GaAl4P5 (space group Imm2); LDA; calculated widest gap near the Fermi level: 1.456 eV; calculated gap between filled and empty levels: 1.456 eV
zinc-blende SiGe (space group F4̄3m), (1 1 0) face, H-terminated 7.9 Å slab; LDA; calculated band gap: 1.17 eV; vs expt.: Si0.5Ge0.5 (alloy, amorphous): optical gap = 1.45 eV (film, hydrogenated a-Si,Ge:H, about 50 at.% Ge, glow discharge, Tauc plot)
YInN₂ (space group I4₁/amd), (0 0 1) face, 7.0 Å thick; GGA-PBEsol; surface energy: 1.12 J/m²
epsilon-TiH2 (space group I4/mmm); GGA-PBEsol; formation energy: -0.60 eV per atom; vs expt.: formation enthalpy = -0.4985 eV/atom (298.15 K)
Bi2Sb6SeS5Te6 (space group Pm); PBE+D3(BJ); formation energy: -0.25 eV per atom
Ti2Mo2CN3 (space group Imm2); GGA-PBEsol; lattice constant a: 2.867 Å; lattice constant b: 11.02 Å; lattice constant c: 4.967 Å; density: 7.229 g/cm³; mean distance to the nearest neighbour: 2.121 Å; shortest distance between two atoms: 2.106 Å
ZrSSe (space group R3m), two-dimensional crystal, layer count 2; PBE+D3(BJ) (remark: doubtful); electron affinity: 5.59 eV
PtPdSi₂ (space group Pmn2₁); PET-OMat-S (machine-learned potential); formation energy: -0.61 eV per atom
MgZnTe₂ (space group Pmc2₁), (1 1 0) face, 7.8 Å thick; GGA-PBE; electron affinity: 3.44 eV
CaY₂Te₄ (space group P2/m); vdW-DF-cx; formation energy: -1.56 eV per atom
Al3NPAs (space group P3m1), (11-20) surface, 3.7 Å film; HSEsol; calculated band gap: 2.42 eV
Ta5WC6 (space group Cmmm); GGA-PBE; density of states within about 0.4 eV of the Fermi level: 0.349 states/eV per atom
TaVC2 (space group R-3m), Mo substituting for Ta, 1 in 7; GGA-PBEsol; density of states within about 0.4 eV of the Fermi level: 0.416 states/eV per atom
Li6ZnO4 (space group P42/nmc), Ga substituting for Zn, 1 in 4; GGA-PBE; substitution energy: 1.18 eV
Sb₄SeS₅, two-dimensional crystal; HSE03 (remark: doubtful); ionization energy: 6.17 eV
W3MoSe8 (space group Pmm2), Cl substituting for Se (site 3 of 4), 1 in 16; r²SCAN (remark: doubtful); net spin moment of the cell: 0.250 μB; largest spin moment on one atom: 0.067 μB
WMoS₂Te₂ (space group Cm); PET-MAD-S 1.6+D3(BJ) (machine-learned potential); bulk modulus: 52 GPa
CaAu2Cd (space group Fm-3m), Ag substituting for Au, 1 in 16; GGA-PBEsol; substitution energy: 0.53 eV
Ni₂GeSi (space group P2₁), (1 0 0) face, 4.7 Å thick; GGA-PBE; surface energy: 0.66 J/m²
Ti₅Ge₃ (space group P6₃/mcm), substitutional vanadium on the titanium site (8-fold site), 5% V substitution; GGA-PBEsol; lattice constant a: 7.486 Å; lattice constant c: 5.132 Å; mean distance from the doped site to its 8 nearest neighbours: 2.596 Å; change in volume per atom: -0.736 %
CaF2-type CoSi₂, Si_Co⁰ center, 24-atom host supercell, Si-rich regime; LDA; formation energy: 0.75 eV
WPdGe (space group P6̄2m); PET-OMat-S (machine-learned potential); volume: 15.5 Å³ per atom
TiMg (space group Pm-3m), (110) surface, 11.8 Å film; GGA-PBE; work function: 3.46 eV
Ga2PAs (space group Pmc21), (110) surface, 3.4 Å film; PW91; calculated smallest direct gap: 2.124 eV; vs expt.: GaP0.5As0.5 (alloy, F-43m): smallest direct gap = 2.04 eV (polycrystal, 1e+17 carriers per cm³, 300 K, electroreflectance)